First-principles data

Crystal  Symmetry  Functional  Mean atomic volume [Å³ per atom]
Na2MgS2  Ibam  r2SCAN meta-GGA  22.4
Ag7Zn5In  Imm2  r2SCAN meta-GGA  16.8
Zr2NbSn  P4/mmm  r2SCAN meta-GGA  21.2
CsAuC2  P4/mmm  r2SCAN meta-GGA  29.7
La2SnSi2  Cmmm  r2SCAN meta-GGA  25.5
K2BH4  P21/m  r2SCAN+rVV10  20.6
ZrCoGa  P-62m  r2SCAN meta-GGA  15.5
Na2ZrBr6  R-3  r2SCAN+rVV10  29.9
LaNiZnAl  R3m  r2SCAN meta-GGA  20.1
C5H4BrCl2CuN  C2/c  r2SCAN+rVV10  14.7
V12AlSn2Sb  Pmmm  r2SCAN meta-GGA  14.8
TiRuTe  F-43m  r2SCAN meta-GGA  18.9
Cu3NiSe4  I-42m  r2SCAN meta-GGA  19.9
Al5Sb3Se3  Pmm2  r2SCAN+rVV10  28.0
Sc4Co3Pd  P4/mmm  r2SCAN meta-GGA  16.2
NaCaI3  P-6c2  r2SCAN+rVV10  37.9